Computed values

With r2SCAN-D4/SMD//B3LYP-D4, we obtain for the aqueous reaction NH3 + Si(OH)(NH2)2(NHSiH3) → SiH3(NH2) + Si(OH)(NH2)3 (undissociated molecules at 1 mol/L in pure water, no explicit solvent) (remark: checked against only a few measurements) a G(products) − G(reactants) at 25 °C of 10.9 kJ/mol.